Computed values

At the r2SCAN meta-GGA level, monoclinic Cs₂Tl₃Pb (space group C2/c, No. 15) shows an electronic density of states at the Fermi level N(E_F) of 0.35 per eV per atom.
At the r²SCAN+rVV10 level, triclinic C₂₆H₃₂N₂O₈ (space group P-1, No. 2) shows a calculated minimum direct band gap of 3.30 eV.
According to r²SCAN+rVV10, 3R-NbSe2 (space group R3m) has an ε_2 at 0.5 eV excluding the intraband (Drude) term of 0.00, an ε_2 at 0.75 eV excluding the intraband (Drude) term of 0.03, an ε_2 at 1 eV excluding the intraband (Drude) term of 3.2, an ε_2 at 1.25 eV excluding the intraband (Drude) term of 4.6, an ε_2 at 1.5 eV excluding the intraband (Drude) term of 8.1 and an ε_2 at 2 eV excluding the intraband (Drude) term of 5.6.
According to r2SCAN meta-GGA, the 99Ru Mössbauer resonance in tetragonal La₅RuAg₄ (space group P4/mmm, No. 123) has an isomer shift at Ru nuclei with respect to a metallic Ru absorber of 0.02 mm/s, a Ru quadrupole coupling constant of 0.06 mm/s, a principal component of the electric field gradient at the ruthenium site of 0.78 ×10²¹ V/m² and a Ru quadrupolar asymmetry parameter η_Q of 0.00.
At the r2SCAN meta-GGA level, tetragonal Hf₂WAu (space group P4/mmm, No. 123) shows a volume-normalised absorption cross-section of a small spherical particle in water over 400–700 nm of 13 μm²/μm³ and a volume-normalised absorption cross-section of a small spherical particle in water over 700–1350 nm of 6.9 μm²/μm³.
At the r2SCAN meta-GGA level, orthorhombic RbK₂NaH₄ (space group Cmcm, No. 63) shows an n-type DOS effective mass of 1.7 m0, a conduction-band effective DOS at 300 K of 5.4e+19 cm^-3, an energy difference between the first and second conduction bands of 0.45 eV, a hole effective mass m_p* of 5.4 m0, a hole density-of-states effective mass of 7.1 m0 and a N_v at 300 K of 4.8e+20 cm^-3.
At the HSE06 hybrid DFT level, Ca5Zr3F22 (space group P21212) shows a calculated electronic band gap of 7.78 eV.
At the r2SCAN meta-GGA level, tetragonal BaCoRuGe₂ (space group I-4m2, No. 119) shows a mean Bader basin volume V_Bader of Ba of 25.8 Å^3, a mean Bader basin volume V_Bader of Co of 14.7 Å^3, a mean Bader basin volume V_Bader of Ru of 19.8 Å^3 and a mean Bader basin volume V_Bader of Ge of 21.0 Å^3.
According to r2SCAN meta-GGA, LaCo2GaC (space group Cmcm) has a volume per atom of 15.2 Å³/atom.
According to r2SCAN meta-GGA, rhombohedral FeNiCu₂ (space group R3m, No. 160) has an electronic density of states at the Fermi level N(E_F) of 0.56 per eV per atom.
At the HSE06 hybrid DFT level, orthorhombic ZnMn₁₁O₁₆ (space group C222, No. 21) shows a calculated electronic band gap of 2.74 eV.
At the r²SCAN+rVV10 level, TlSe-type InGaSe₂ (space group I4/mcm, No. 140) shows an ε_2 at 0.5 eV excluding the intraband (Drude) term of 0.02, an ε_2 at 0.75 eV excluding the intraband (Drude) term of 0.04, an ε_2 at 1 eV excluding the intraband (Drude) term of 0.06, an ε_2 at 1.25 eV excluding the intraband (Drude) term of 0.10, an ε_2 at 1.5 eV excluding the intraband (Drude) term of 0.92 and an ε_2 at 2 eV excluding the intraband (Drude) term of 6.1.
According to r²SCAN+U, orthorhombic Fe₂TiO₅ (space group Cmcm, No. 63) has an incompressibility of 189 GPa.
According to r2SCAN meta-GGA, Sm3TaO7 (space group C2221) has a mean Bader basin volume V_Bader of Sm of 15.4 Å^3, a mean Bader basin volume V_Bader of Ta of 9.1 Å^3 and a mean Bader basin volume V_Bader of O of 14.3 Å^3.
At the r²SCAN+U level, hexagonal BaCoSiO₄ (space group P6₃, No. 173) shows a net magnetization of 0.00 μ_B/atom.
According to r²SCAN+rVV10, C16H19NO2S (space group P-1) has a mean Bader basin volume V_Bader of C of 10.3 Å^3, a mean Bader basin volume V_Bader of H of 6.5 Å^3, a mean Bader basin volume V_Bader of O of 17.7 Å^3, a mean Bader basin volume V_Bader of N of 13.3 Å^3 and a mean Bader basin volume V_Bader of S of 5.8 Å^3.